Computed values

Crystal & System & Functional & Remark & Result \\
\hline
the reaction SiH3Cl* → SiH2Cl* + H* on Si-terminated Mo3Si(110) & - & optB88-vdW//rev-vdW-DF2 & the same calculation in rev-vdW-DF2 missed its lab check; the top lies below the separated reactants or products & forward activation barrier from the adsorbed reactant 0.17 eV; E$_{TS}$ relative to the gas-phase reactant -1.26 eV \\
MoOCl4 adsorbed on hydroxylated monoclinic ZrO2(-111), with 4.5 bridging OH per nm² & coverage 0.75 per nm², intact & ωB97M-V//r²SCAN+rVV10 & not checked against measurements; a bond of the surface opens & adsorbate binding energy E$_{b}$ (more negative = stronger binding) -2.67 eV \\